DFT results

monoclinic HfO₂ (space group P2₁/c) / GW (G0W0@HSE06) / calculated band gap 6.18 eV [lab value: band gap = 5.7 eV (monoclinic)]